Computed values

Task: estimate the DFT-PBEsol result for InGaAl2P4 [P3m1].
Answer: density 3.493 g/cm3, average nearest-neighbor distance 2.385 Å, unit-cell edge length a 3.922 Å, c lattice constant 12.93 Å and mean distance d_avg of the 4 nearest atoms from the P site 2.411 Å

Q: What does PBE+D3(BJ) give for In2SeS [Cm] (Cm order with 50% unlike pairs)?
A: The density is 5.086 g/cm3, the average nearest-neighbor distance is 2.575 Å, the unit-cell edge length a is 16.56 Å, the b-axis length is 3.959 Å, the c lattice constant is 13.70 Å and the conventional-cell β is 97.84 deg.

Task: estimate the DFT-PBEsol result for Pt4Mn3Al [Im-3m] (remark: not the ground state).
Answer: density 13.95 g/cm3, average nearest-neighbor distance 2.659 Å, unit-cell edge length a 6.140 Å and mean distance d_avg of the 8 nearest atoms from the Pt site 2.659 Å

Q: What does DFT-PBE give for zinc-blende GaP [F-43m] (-2% biaxial strain in the (001) plane)?
A: The density is 4.109 g/cm3, the average nearest-neighbor distance is 2.365 Å, the min. P–1NN distance is 2.365 Å, the longest P–neighbour distance in the first coordination sphere is 2.365 Å and the ε⊥ (normal to the (001) plane) is 1.663 %.
In the lab, unstrained GaP (zincblende, F-43m) shows a density of 4.13 g/cm³ (300 K).

Task: estimate the DFT (LDA) result for Mo2Hf2C3N [R3m].
Answer: density 11.53 g/cm3, average nearest-neighbor distance 2.188 Å, unit-cell edge length a 3.125 Å, c lattice constant 30.61 Å and mean distance d_avg of the 6 nearest atoms from the Mo site 2.188 Å

Task: estimate the DFT-PBE result for beta-quartz germanium oxide [P6222].
Answer: density 3.441 g/cm3, average nearest-neighbor distance 1.750 Å, unit-cell edge length a 5.426 Å, c lattice constant 5.942 Å and mean distance d_avg of the 4 nearest atoms from the Ge site 1.750 Å
Measurements on GeO2 (tetragonal, P42/mnm) find a density of 6.28 g/cm³ (single crystal).

Task: estimate the DFT-PBE result for GeMoCSn [P3m1].
Answer: density 6.652 g/cm3, average nearest-neighbor distance 2.175 Å, unit-cell edge length a 3.478 Å, c lattice constant 7.130 Å and average distance from the Mo site to the atoms in its nearest-neighbour shell 1.998 Å

Task: estimate the DFT-PBEsol result for Ge9Si2C5 [Pm] (at 12 GPa).
Answer: density 5.990 g/cm3, average nearest-neighbor distance 1.923 Å, min. Ge–1NN distance 1.903 Å, longest Ge–neighbour distance in the first coordination sphere 2.927 Å and (V − V0)/V0 -18.71 %

Q: What does DFT-PBEsol give for BiAg [P4/mmm]?
A: The density is 11.27 g/cm3, the average nearest-neighbor distance is 3.156 Å, the unit-cell edge length a is 3.339 Å, the c lattice constant is 4.190 Å and the mean distance d_avg of the 12 nearest atoms from the Ag site is 3.217 Å.

Task: estimate the DFT-PBE result for PbHfO3 [I4/m].
Answer: density 8.182 g/cm3, average nearest-neighbor distance 2.030 Å, unit-cell edge length a 13.32 Å, c lattice constant 3.966 Å and minimum pair distance r_min around Pb sites 2.250 Å

Task: estimate the DFT (r2SCAN) result for rock-salt cuprous bromide.
Answer: density 6.216 g/cm3, average nearest-neighbor distance 2.676 Å, unit-cell edge length a 5.352 Å and mean distance d_avg of the 6 nearest atoms from the Cu site 2.676 Å
In experiments on CuBr (γ, F-43m), the density is 5.137 g/cm³ (289 K, pycnometry).

Q: What does DFT-PBE give for GaMo4CP2 [P-3m1]?
A: The density is 7.725 g/cm3, the average nearest-neighbor distance is 2.340 Å, the unit-cell edge length a is 3.173 Å, the c lattice constant is 13.00 Å and the mean distance d_avg of the 6 nearest atoms from the Ga site is 2.786 Å.

Task: estimate the DFT-PBEsol result for molybdenum monocarbide [P63/mmc].
Answer: density 8.758 g/cm3, average nearest-neighbor distance 2.188 Å, unit-cell edge length a 2.886 Å, c lattice constant 5.675 Å and mean distance d_avg of the 6 nearest atoms from the C site 2.188 Å
As measured, MoC (hcp) has a density of 8.58 g/cm³.

Q: What does DFT-PBEsol give for ZnSrOTe [Cmcm]?
A: The density is 5.159 g/cm3, the average nearest-neighbor distance is 2.156 Å, the unit-cell edge length a is 4.057 Å, the b-axis length is 18.98 Å, the c lattice constant is 4.959 Å and the mean distance d_avg of the 3 nearest atoms from the Zn site is 2.258 Å.

Task: estimate the DFT-PBEsol result for Al4GaBN6 [P3m1].
Answer: density 3.813 g/cm3, average nearest-neighbor distance 1.811 Å, unit-cell edge length a 3.042 Å, c lattice constant 14.81 Å and mean distance d_avg of the 4 nearest atoms from the Ga site 1.904 Å

Task: estimate the DFT (r2SCAN) result for ZrGeSi2O8 [P3m1].
Answer: density 2.329 g/cm3, average nearest-neighbor distance 1.673 Å, unit-cell edge length a 5.468 Å, c lattice constant 9.584 Å and mean distance d_avg of the 4 nearest atoms from the Zr site 1.917 Å